Simulation summary

orthorhombic Rb3Cs3Cl3IBr2 (Cmm2) was studied in GGA-PBEsol, where its G_VRH equals 8.60 GPa, its Hill Young's modulus E_H equals 22.02 GPa, its highest phonon frequency at q = 0 for the cell used in the calculation equals 119.5 cm⁻¹ and its excess enthalpy over a mechanical mixture of P4mm CsRbClBr and P4mm CsRbClI equals 4.651 meV/atom.
Within TPSS, the neutral point defect Ge_{i} in rhombohedral GeSiCSn (R3m) (vs. pure elements, 28 atoms/cell) (remark: doubtful: it includes the strain energy of another functional's geometry) is found to have a formation enthalpy of 4.1 eV.
Measurements on BN (cubic, F-43m) find an electron affinity of -0.3 eV. A nanosheet of hexagonal BN (P-6m2) (thickness of 4 layers) was studied in r2SCAN+rVV10 (remark: doubtful), where its conduction band minimum below the vacuum level equals 1.2 eV.
Within rev-vdW-DF2, monoclinic ordered Hf0.5Zr0.5SeTe (P2/m) is found to have an electronic density of states near the Fermi level (within about 0.2 eV) of 0.134 states/eV per atom.